Computed values

[DFT-PBEsol] sodium lanthanum titanate (Amm2, #38): formation energy = -3.2 eV per atom